Computed values

a perovskite cell of 8 SrTiO$_3$ units with 4 of its strontium atoms replaced by calcium (single quasirandom configuration, fully relaxed at zero pressure) was studied in DFT-LDA (remark: not checked against measurements; the perovskite cell's tilts and polarity may come from its cation order), where its E$_{form}$ from 0.5 perovskite-type SrTiO$_3$ and 0.5 perovskite-type CaTiO$_3$ equals 65.6 meV per formula unit.
Within GGA-PBEsol, a perovskite SrTiO$_3$/CaTiO$_3$ (110) superlattice (1/1 cation-layer stacking, stress-free) (remark: not checked against measurements) is found to have an E$_{form}$ from 0.5 perovskite-type SrTiO$_3$ and 0.5 perovskite-type CaTiO$_3$ of 35.3 meV per formula unit.